We ran r²SCAN+rVV10 on Na3CaNb4O12 [Pm, No. 6] and found that its magnetization M is 0.00 Bohr magnetons per atom.

When Li2Ba6AgRe3N12 [P21/m] is calculated with DFT (r2SCAN), the ρ is 6.57 g/cc, the energy relative to the most stable decomposition products is 5 meV per atom and the cohesive energy is 4.97 eV per atom.

We ran DFT (r2SCAN) on Na2PdC2 [P-3m1, No. 164] and found that its shear modulus is 21 GPa and its elastic modulus is 56 GPa.

We ran DFT (r2SCAN) on Rb6BaHfNb6O21 [R3, No. 146] and found that its theoretical E_gap is 2.89 eV.

We ran vdW-DF-cx on IrTe4 [P2/m] and found that its average volume per atom is 27.5 Å³ per atom.

We ran hybrid DFT (HSE06) on Sr2LaAlO5 [P21/c] (temperature: 300) and found that its c-axis lattice thermal conductivity at 300 K from the Boltzmann transport equation with HSE06 is 2.33 W/mK.

When TlPO3 (001) [P2_12_12_1, No. 19] (alt. termination) is calculated with DFT (r2SCAN), the γ_surf is 0.14 J/m2.

We ran r²SCANh on Lu2W3O12 [P-42_1m, No. 113] (remark: without LO-TO splitting) and found that its highest optical phonon frequency at Γ is 1033 cm^-1.

When In4Bi3Sb [Fm-3m, No. 225] is calculated with r²SCAN+rVV10, the ρ is 7.30 g/cc, the energy relative to the most stable decomposition products is 93 meV per atom, the cohesive energy is 2.61 eV per atom and the DOS at the Fermi level is 0.16 per eV per atom.

When CaO [P63/mmc] is calculated with DFT (r2SCAN), the magnetization M is 0.00 Bohr magnetons per atom.

When NiO(OH) [Pnma, No. 62] is calculated with r²SCAN+U, the magnetization M is 0.25 Bohr magnetons per atom.

We ran DFT (r2SCAN) on Pt6Si5 [P2_1/m, No. 11] and found that its average volume per atom is 15.3 Å³ per atom.

When ordered HgSe0.75S0.25 (210) [Pmn2_1, No. 31] is calculated with r²SCAN+rVV10 (remark: perhaps lowered by a distortion), the γ_surf is 0.27 J/m2.

We ran DFT (r2SCAN) on the (010) surface of PtPHS [Pc] and found that its γ_surf is 1.03 J/m2.

When GdAu3O6 [Pmmn, No. 59] is calculated with hybrid DFT (HSE06), the theoretical E_gap is 2.74 eV.

When Li3ScMo2Ir6 [Immm] is calculated with r²SCAN+rVV10, the compression modulus is 221 GPa.

We ran DFT (r2SCAN) on Pt2Ag4Ga [I4/mmm, No. 139] and found that its magnetization M is 0.00 Bohr magnetons per atom.

We ran DFT (r2SCAN) on Fe3Pt (110) [Pm-3n, No. 223] and found that its E_vac − E_F is 3.82 eV.

When Ba2Ge3O8 [P-3, No. 147] is calculated with DFT (r2SCAN), the formation energy is -2.25 eV per atom.

We ran DFT (r2SCAN) on WP [P-6m2, No. 187] and found that its shear modulus is 156 GPa and its elastic modulus is 388 GPa.

We ran at 0 K, r²SCAN+rVV10 on LiVMoO6 [R3] and found that its largest component of the clamped Pockels tensor is 26.63 pm/V, its maximum clamped electro-optic figure of merit n³r is 332.1 pm/V and its maximum clamped electro-optic figure of merit n³r/ε (ε along the field) is 19.80 pm/V.

We ran r²SCAN+rVV10 on NaPTeO5 [P-1, No. 2] and found that its compression modulus is 48 GPa.

When MnRhO4 [I4_1md, No. 109] is calculated with r²SCAN+U, the ρ is 6.23 g/cc and the DOS at the Fermi level is 0.116 per eV per atom.

We ran hybrid DFT (HSE06) on ordered Mg0.8Cd0.2S [R-3m, No. 166] and found that its theoretical E_gap is 2.94 eV.